First-principles data

compound, space group, system, method, remark, result
B-Nb2O5, C2/c, interstitial H, r²SCAN with HSE06 band edges, a lower state may be missing; a further charge may be stable; not checked against measurements, most positive stable charge state 1 e; lowest stable charge state q 0.00 e
"a-Al₂O₃ surface, F surface density 7.2 nm⁻²", -, "reaction Al(acac)* + 2 F* → Al vacancy + AlF2(acac)(g) at a top Al atom (originally bonded to 2 O and 2 F), 1.11 nm² surface cell", ωB97M-V//r²SCAN+rVV10, "not checked against measurements; one patch of a glass that a learned potential made; the surface is metastable, as it has a lower form", ΔE_des of the etch product 2.79 eV
NaTl-type LiZn, Fd-3m, "(110) top surface, current in that plane and perpendicular to [1-10], single crystal with fully diffuse surfaces", r²SCAN + a Boltzmann size-effect model, not checked against measurements; its bulk resistivity comes from a calculation that missed its lab check, thin-film resistivity at 295 K and 5 nm thickness 14.2 μΩ cm; thin-film resistivity at 295 K and 10 nm thickness 11.0 μΩ cm; thin-film resistivity at 295 K and 20 nm thickness 9.16 μΩ cm
monoclinic HfO2, P21/c, "interstitial Hf, charge +1, spin 1/2, about C1 symmetry, nucleus: O with 4 Hf at 2.12 to 2.23 Å, 4.66 Å from the atom with the most spin", r²SCAN on HSE06 geometries, -, nuclear quadrupole coupling constant of ¹⁷O -0.59 MHz; integrated spin magnetization in the atom's Voronoi volume 0.014 electrons
anatase TiO₂, -, Ag interstitial defect (Agᵢ), DD-RSH-CAM, -, distance between Ag and its nearest neighbor O in the +3 charge state 1.94 Å; distance between Ag and its nearest neighbor O in the +2 charge state 2.06 Å; distance between Ag and its nearest neighbor O in the +1 charge state 2.17 Å
neutral Mg atom interacting with a neutral Cd atom in vacuum, -, "lowest-energy state found, with respect to the isolated atoms", scalar-relativistic ωB97M-V, not checked against measurements, interatomic potential at 1.8 Å 5.866 eV; interatomic potential at 2 Å 3.251 eV; interatomic potential at 2.2 Å 1.796 eV; interatomic potential at 2.4 Å 0.972 eV; interatomic potential at 2.6 Å 0.505 eV; interatomic potential at 2.8 Å 0.243 eV
amorphous SiO₂ slab with an areal density of 4.1 OH per nm², -, "etch step (*O)3SiF + H2O(g) → (*O)2SiF(OH) + *OH (H2O breaking the Si-O back bond), four-coordinate silicon site, initial bond distances 1.58 Å to fluorine and 1.60, 1.61 and 1.64 Å to oxygen, 1.45 nm² cell", rev-vdW-DF2//r²SCAN+rVV10, "not checked against measurements; one patch of a glass that a learned potential made; one site of one small amorphous model; the reference surface relaxed to a lower form; the surface is metastable, as it has a lower form", "adsorption energy of the unreacted molecule (negative = exothermic) -0.64 eV; reaction energy relative to the separated reactants -1.39 eV; E_rxn at the lowest-energy site found, separated reactants → product -1.45 eV"
gas-phase reaction BH2(NH2) → BH(NH2) + H, -, -, CCSD(T)//PBE0-D3(BJ), not checked against measurements, bond dissociation enthalpy (BDE) at 298 K 443.3 kJ mol⁻¹
bare (1̄11) surface of monoclinic ZrO₂, -, "surface Zr atom (bonded to 6 O, and to O of the adsorbate; 1.2 Å below the adsorbate-free surface's top heavy atom) beside reacted H2O (split into OH (on Zr) and H (on O)), θ = 0.75 nm⁻²", HSE06 ΔSCF on r²SCAN+rVV10 geometries, "its lab check passed, but had no case like this; other products may be lower; less sure for a transition metal in a compound", Zr 3d5/2 binding energy shift relative to the substrate peak -0.17 eV
vacant Sc site on the Sc/Si-terminated (001) facet of ScSi (structure type CrB), -, bulk-truncated surface, PBEsol + transition-state theory with r²SCAN vibrations, the same calculation in r2SCAN missed its lab check on pure metals' adatoms; a lower path may exist, "log10 of the single-defect diffusivity in the [100] direction in cm² s⁻¹ at 300 °C -15.4; log10 of the surface-layer thickness–diffusivity product for mass transport (δD, cm^3 s^-1), 100 °C, along [100], at exact stoichiometry -46.3; log10 of the surface-layer thickness–diffusivity product for mass transport (δD, cm^3 s^-1), 300 °C, along [100], at exact stoichiometry -33.5; log10 of the surface-layer thickness–diffusivity product for mass transport (δD, cm^3 s^-1), 400 °C, along [100], at exact stoichiometry -29.9"
exchange reaction MoCl₅(g) + SiH₂Cl₂(g) → MoHCl₄(g) + SiHCl₃(g), -, -, CCSD(T)//ωB97X-D3(BJ), not checked against measurements, ΔH of reaction at 298 K -36.4 kJ mol⁻¹
C₂H₂* on Al-terminated θ-CuAl₂(001), -, -, RPBE//rev-vdW-DF2, the same calculation in rev-vdW-DF2 missed its lab check on binding energies, "harmonic-oscillator adsorption free energy at 10 Pa, 200 °C -0.51 eV; harmonic-oscillator adsorption free energy at 10 Pa, 300 °C -0.26 eV; harmonic-oscillator adsorption free energy at 10 Pa, 400 °C 0.00 eV"
ferroelectric NbLiO₃, -, Nb-site Zn (ZnNb), DD-RSH-CAM, the carriers may be the host's own; a charge may not be stable; a further charge may be stable, most positive stable charge state 3 e
the aqueous equilibrium [AuCl3(H2O)] + Cl⁻ ⇌ [AuCl4]⁻ + H2O, -, -, ωB97M-V/SMD//B3LYP-D4 with 12 explicit outer waters plus a DLPNO-CCSD(T) correction found without them, the same calculation in ωB97M-V/SMD missed its lab check; the method's mean absolute error on like measurements is 2.3 log units, log10 of the association constant at 25 °C 6.9
a-InGaZnO (In:Ga:Zn = 2:1:2), -, "In atom (neighbours O at 2.10, 2.18, 2.26 and 2.28 Å; H at 1.73 Å; nearest metal Zn at 3.05 Å; 1.73 Å from the defect) at an O vacancy holding two H (charge 0; as two H on metals; the missing O was bonded to 1 In, 1 Ga and 2 Zn; nearest metals Zn at 2.0 Å, Zn at 2.0 Å, Ga at 2.5 Å, In at 2.8 Å and Zn at 3.1 Å)", DFT-r2SCAN, not checked against measurements; a learned potential made the glass; includes a lasting rearrangement of the glass; with the core hole its sign may differ, initial-state chemical shift of the In 1s binding energy from its mean in the defect-free film 0.16 eV; initial-state ΔBE(In 1s) vs. the same atom without the defect -0.04 eV
porous organosilica glass (SiCOH) with Me/Si = 2/3 (simulation cell: Si₂₇C₁₈O₄₅H₅₄), -, one Ne atom, transition-state theory on r²SCAN+rVV10, "not checked against measurements; the glass is a bond-switching model; may be far too high, as there is hardly a barrier; uncertain by an order of magnitude or more; a real film may be far more permeable; in some cells what the saddle joins is unconfirmed, or a lower path may be missing, or the top is approximate, as no saddle converged", "log10 of the permeation coefficient in mol/(m·s·Pa) (low-pressure limit, 25 °C, median of 5 cells) -11.6; log10 of the permeation coefficient in mol/(m·s·Pa) (low-pressure limit, 200 °C, median of 5 cells) -11.7; log10 of the permeation coefficient in mol/(m·s·Pa) (low-pressure limit, 400 °C, median of 5 cells) -11.8"
dissociative electron capture by gaseous AlClBr₂ to give AlClBr⁻ and atomic bromine, -, -, CCSD(T)//ωB97X-D3(BJ), not checked against measurements, thermochemical threshold at 0 K 1.79 eV
missing oxygen atom in amorphous In-Ga oxide with an In-to-Ga atomic ratio of 1:5, -, "N = 180 atoms, sample 2, EF − E_CBM = 0, with respect to ½O₂", HISS, a learned potential made the glass; not checked against measurements, ΔEf(min) + ΔEm(long-range) for charge state +2 5.35 eV
clean Cu(111), -, "tetrakis(dimethylamido)hafnium adsorbed on a full inhibitor layer of thiophene (bound by thiophene → C4H3S* + ½ H2; 4.7 per nm²), 1.48 nm² supercell", r²SCAN+rVV10, not checked against measurements, "adsorption energy of the intact molecule, negative when bound -0.61 eV"
wurtzite GaN with Sr on 25% of the cation sites and Hf on 25% of the cation sites, -, "stress-free, one quasi-random Ga24Sr12Hf12N48 cell, single domain", r²SCAN+rVV10, not checked against measurements, C11 173 GPa; C12 121 GPa; C13 80 GPa; C33 138 GPa; C44 55 GPa
Re₂N, "P6₃/mmc, no. 194", after r2SCAN structural relaxation, LAK, -, "specific Sharvin conductance, (0001) plane 0.536 ×10¹⁵ S/m²; specific Sharvin conductance, (101̄0) plane 0.678 ×10¹⁵ S/m²; specific Sharvin conductance, (112̄0) plane 0.691 ×10¹⁵ S/m²; specific Sharvin conductance, (101̄1) plane 0.692 ×10¹⁵ S/m²"
hydrogen adatom on boron-precovered rhodium (111) (23.8 × 10¹⁴ B atoms/cm²), -, surface cell area 1.01 nm², rev-vdW-DF2, this method missed its lab check on clean surfaces; the surface itself rearranges; the layer rearranges into a lower form than its reference; the layer has a lower arrangement that the search missed, formation energy referenced to gas-phase H₂ -0.71 eV; weakening of adsorption relative to the clean surface (positive if weaker) -0.19 eV
a-InGaZnO₄ model prepared by cooling at 270 K/ps, -, "11 non-hydroxyl O atoms (those within 4 Å of the defect) at interstitial H (charge -1; as a hydroxyl; nearest metals In at 2.7 Å, In at 2.8 Å, Ga at 3.2 Å, In at 3.5 Å and Zn at 3.5 Å)", DFT-r2SCAN, "not checked against measurements; a learned potential made the glass; it may ionize in a larger cell; metals trap two of the electrons, and in HSE06 such forms are almost never as stable as charge +1; without the cell's charged background, about 0.2 eV higher per unit of positive charge", initial-state contribution to the mean oxygen 1s binding-energy shift from the same atoms in the absence of the defect -0.11 eV
HCHO adsorbed on Si-terminated C49-TiSi2(021) (axes a < c < b), -, -, detailed balance with unit sticking on optB88-vdW//rev-vdW-DF2, the same calculation in rev-vdW-DF2 missed its lab check on binding energies; the surface itself rearranges, log10 of the thermal desorption rate constant k_des in s⁻¹ at 200 °C -2.3; log10 of the thermal desorption rate constant k_des in s⁻¹ at 300 °C 1.2; log10 of the thermal desorption rate constant k_des in s⁻¹ at 400 °C 3.5
the aqueous equilibrium [VOCl(H2O)4]⁺ + Cl⁻ ⇌ [VOCl2(H2O)3] + H2O, -, -, PBE0-D3(BJ)/SMD//B3LYP-D4 with 12 explicit outer waters, the same calculation in ωB97M-V/SMD missed its lab check; the method's mean absolute error on like measurements is 2.2 log units, log10 of the association constant at 25 °C -2.4
bare Mo(110), -, "reaction Mo(PhEt)2 → Mo(PhEt)* + PhEt* (Mo(PhEt)2 = bis(ethylbenzene)molybdenum) at a full inhibitor layer of aniline (bound by aniline → C6H6N* + ½ H2; 2.6 per nm²), 1.54 nm² cell", rev-vdW-DF2//r²SCAN+rVV10, "not checked against measurements; a structure isn't fully relaxed; from a constrained structure, not a true saddle; its electronic state is in doubt; the inhibitors move aside, over an unknown barrier", "energy of the transition state with respect to the separated reactants 5.61 eV; inhibitor-induced shift in transition-state energy (inhibited minus uninhibited surface, each at its best site) 8.51 eV"
extra Ga atom in organosilicate glass (SiCOH) with one methyl group to each Si, -, "in charge state +1, mean value across supercells", DFT-r2SCAN, the glass is a bond-switching model, QTAIM charge of Ga at the transition state of migration 0.84 e; net spin moment at the migration saddle point 0 μ_B; distance from Ga to its nearest atom at the transition state of migration 2.29 Å; host strain energy at the saddle point of the hop 0.78 eV
cristobalite-like GeSe₂, "I4̄2d, no. 122", Si interstitial defect (Siᵢ), DFT-HSE06, this charge state isn't settled, distance between Si and its nearest neighbor Se in the +4 charge state 2.35 Å; distance between Si and its nearest neighbor Se in the +2 charge state 2.56 Å; distance between Si and its nearest neighbor Se in the +1 charge state 2.23 Å; distance between Si and its nearest neighbor Se in the 0 charge state 2.24 Å; distance between Si and its nearest neighbor Se in the -1 charge state 2.24 Å; distance between Si and its nearest neighbor Se in the -2 charge state 2.21 Å
"surface reaction Mo(CO)₂_ads → Mo(CO)_ads + CO_ads on Mo₃Si(110), Si termination", -, -, rev-vdW-DF2, this method puts whole depositions too far uphill, energy of reaction with all species adsorbed separately 0.11 eV
amorphous SiBCN with 8% H (modelled as Si28B24N54C8H10), -, "reaction B-N + H2O → B-OH + H-N of one molecule with one B-N bond, at one 1.44 Å bond picked for a low product, with the attacked B bonded to 2 N and 1 C, and the leaving N to 1 H and 2 B at angles of 104° and 114° to the bond, at the transition state", r²SCAN+rVV10, the glass is a bond-switching model, imaginary frequency (rest of the glass fixed) 1312 cm-1; r(B_attacked–N_leaving) 1.65 Å; r(B_attacked–O_molecule) 1.57 Å; interatomic distance between the reacting molecule's O and the migrating H 1.17 Å; N···H distance (leaving atom to transferred atom) 1.44 Å
vacuum-separated Hf₀.₅Zr₀.₅O₂ (1̄01) slab containing 8 cation layers and constructed from the monoclinic structure (space group P21/c), -, "Hf and Zr on alternating planes, each surface covered with 3 HF per 35 Å² cell", r²SCAN+rVV10, the same calculation in HSE06 missed its lab check; sensitive to the arrangement of H; the k-mesh can miss a band edge, "IP (bulk VBM, average of both sides) 8.06 eV"
Σ9 (114)[1-10] symmetric tilt grain boundary in bcc V, -, -, r²SCAN + Landauer transport, "this method missed its lab check; may be that of a magnetically ordered state, which other functionals don't give; may not be converged; its magnetic state is unsure", spin-up specific resistance 3.61 fΩ m²; AR_↓ 3.36 fΩ m²